Q: What does r2SCAN+rVV10 with HSE06 band edges give for a sulfur-on-mercury antisite defect in ordered Hg0.75Cd0.25S (space group I-42m) (2a site (0, 0, 0), most favorable growth conditions for the defect) (remark: further charges may be stable)?
A: The formation energy with Fermi level at valence band top (charge +4) is 1.13 eV, the formation energy with Fermi level at valence band top (charge +2) is 0.83 eV, the formation energy with Fermi level at valence band top (charge +1) is 1.06 eV and the formation energy with Fermi level at valence band top (charge 0) is 1.68 eV.

Q: What does DFT (r2SCAN) give for migration of the strontium vacancy in fluorite-type strontium chloride (charge state -2) (remark: not checked against measurements)?
A: The migration barrier (one hop, over the shortest distance, 4.95 Å) is 1.65 eV.

Q: What does DFT (r2SCAN) give for the (01-12) facet of PdCrO2 delafossite (outermost layer O, subsurface PdCr)?
A: The work function is 4.70 eV.

Q: What does hybrid DFT (HSE06) give for the sulfur vacancy adjacent to the sulfur vacancy in zinc-blende ZnS (space group F-43m)?
A: The binding energy (positive if they attract) (Fermi level at the valence band's top) is -1.68 eV, the binding energy (positive if they attract) (Fermi level at mid-gap) is 0.35 eV, the binding energy (positive if they attract) (Fermi level at the conduction band's bottom) is 0.33 eV and the binding energy (positive if they attract) (between neutral defects) is 0.35 eV.

Task: estimate the hybrid DFT (HSE06) result for an arsenic-on-vanadium antisite defect in Ag2VO2(AsO4) (space group P-1).
Answer: transition level above valence band (+1/0) 0.37 eV and transition level below conduction band (+1/0) 2.54 eV

Task: estimate the hybrid DFT (HSE06) result for a chlorine-on-oxygen substitution adjacent to a fluorine-on-oxygen substitution in wurtzite zinc oxide (space group P6_3mc).
Answer: binding energy (positive if they attract) (Cl_O(+1) + F_O(+1) → Cl_O–F_O(+2)) -0.45 eV

Task: estimate the hybrid DFT (HSE06) result for S on In's site in BiInS3 (space group Pnma) (remark: further charges may be stable).
Answer: transition level above valence band (+1/-1) 1.36 eV and transition level below conduction band (+1/-1) 0.81 eV

Task: estimate the DFT (r2SCAN) result for the (110) facet of bismuth arsenate (BiAsO4) (space group I4_1/a) (outermost layer 2 O, subsurface BiAs, from the bulk band edges).
Answer: electron affinity 3.91 eV

Task: estimate the hybrid DFT (HSE06) result for interstitial arsenic in h-boron nitride (space group P6_3/mmc).
Answer: emission width at 300 K (hole capture at charge -1) 0.63 eV

Q: What does r2SCAN with HSE06 band edges give for a samarium-on-calcium substitution in Ca2TiO4 (space group Pnma) (4c (0.22, 0.25, 0.49)) (remark: further charges may be stable)?
A: The unpaired electrons outside 4f shells (charge +1) is 0.00 and the unpaired electrons outside 4f shells (charge 0) is 1.

Q: What does DFT (r2SCAN) give for the (10-14) facet of Ba3Mn2IrO9 (space group R-3m) (outermost layer 2 O, subsurface Ba, from the bulk band edges)?
A: The ionization potential is 4.25 eV.

Q: What does r2SCAN with HSE06 band edges give for an indium-on-cadmium substitution in AgCd2GaS4 (space group Pmn2_1) (remark: further charges may be stable)?
A: The transition level above valence band (+1/0) is 2.19 eV and the transition level below conduction band (+1/0) is 0.03 eV.

Task: estimate the hybrid DFT (HSE06) result for Na on K's site in KH (space group Fm-3m).
Answer: transition level above valence band (+2/0) 1.64 eV and transition level below conduction band (+2/0) 2.86 eV

Task: estimate the hybrid DFT (HSE06) result for La on Sr's site in Sr2TbAlSe5 (space group Cmc21) (site 4a at 0 0.12 0) (remark: further charges may be stable; 4f levels left out).
Answer: transition level above valence band (+1/0) 2.42 eV and transition level below conduction band (+1/0) 0.04 eV

Task: estimate the DFT (r2SCAN) result for the (10-10) surface of Y3CuGeS7 (space group P63) (ending in half a plane of Cu over 2 S).
Answer: theoretical gap at face 1.78 eV

Q: What does hybrid DFT (HSE06) give for a randomly substituted solid solution of Ga1.5Sc0.5O3 (space group C2/m)?
A: The theoretical band gap is 4.58 eV.